First-principles data

| Crystal | Space group | Method | Remark | Double layer's capacitance in RPBE [μF/cm²] | Potential of zero charge in RPBE [V] |
|---|---|---|---|---|---|
| tetragonal In2SnBi | P4mm, #99 | RPBE | on (001) | 17.1 | -0.97 |